| Formula | Symmetry | Case | Method | Remark | Isotropic ¹¹B hyperfine coupling constant [MHz] | ¹¹B anisotropic hyperfine constant b (A∥ = a + 2b) [MHz] | e²qQ/h for ¹¹B [MHz] | Voronoi atomic spin population ρ [electrons] |
|---|---|---|---|---|---|---|---|---|
| boron nitride (BN) | F-43m | C_B center, charge 0, spin 1/2, about C3v symmetry, nucleus: B with 4 N at 1.55 to 1.56 Å, 2.35 Å from the atom with the most spin, mean of 3 alike | PBEsol on HSE06 geometries | this charge is never the stable one | 15.2 | 0.91 | 0.27 | 0.020 |